MnRh4Ge2 (01-15) surface (R-3m, rhombohedral) by DFT-r2SCAN → work function φ 4.62 eV
Cs2MoI6 (331) surface (Fm-3m, cubic) by r²SCAN+rVV10 → work function φ 5.68 eV
Tb3CoNi (C2/m), (20-1) surface by DFT-r2SCAN → work function φ 2.77 eV
Mg6Ni (001) surface (P-1, triclinic), non-spin-polarized by DFT-r2SCAN → work function φ 3.66 eV
NiIn5 (011) surface (Pmma, orthorhombic), non-spin-polarized by DFT-r2SCAN → work function φ 3.92 eV
Sc4SiS2 (130) surface (Cmcm, orthorhombic) by DFT-r2SCAN → work function φ 3.43 eV
Ti4VGe3 (I4/mcm), (110) surface by DFT-r2SCAN → work function φ 4.52 eV
V5Mn4Os (P4/mmm), (103) surface by DFT-r2SCAN → work function φ 4.09 eV
Sc3CdN (210) surface (Pm-3m, cubic) by DFT-r2SCAN → work function φ 3.00 eV
CaGeN (P4/nmm), (111) surface by DFT-r2SCAN → work function φ 3.15 eV
Y2OsGa3 (11-20) surface (P6_3/mmc, hexagonal) by DFT-r2SCAN → work function φ 3.71 eV
Co3In2Sn2 (114) surface (Immm, orthorhombic) by DFT-r2SCAN → work function φ 4.38 eV
Hf5Te4 (I4/m), (120) surface by r²SCAN+rVV10 → work function φ 3.48 eV
Fe5Ge2 (R-3m), (01-18) surface by r²SCAN+rVV10 → work function φ 4.61 eV
Zr5Al3N (P63/mcm), (21-32) surface by DFT (LDA) → work function φ 3.77 eV
ZrFe5Si3 (21-2) surface (P2_1/m, monoclinic) by DFT-r2SCAN → work function φ 4.64 eV
Co25Al4 (110) surface (I-43m, cubic) by DFT-r2SCAN → work function φ 4.61 eV
HoPt5Si (P4/mmm), (112) surface by DFT-r2SCAN → work function φ 4.88 eV
Ni4ZnAl3 (112) surface (Pmmm, orthorhombic), non-spin-polarized by DFT-r2SCAN → work function φ 4.86 eV
MnFe4Ga (11-22) surface (P-3m1, trigonal) by DFT-r2SCAN → work function φ 3.98 eV
Hf2TiC3 (10-12) surface (P-3m1, trigonal) by DFT-r2SCAN → work function φ 4.26 eV
Mn2Al13 (101) surface (P-1, triclinic) by DFT-r2SCAN → work function φ 4.20 eV
Cr2Rh3 (I4/mmm), (001) surface by DFT-r2SCAN → work function φ 4.57 eV
TiTaRu2 (Fm-3m), (221) surface by DFT-r2SCAN → work function φ 4.10 eV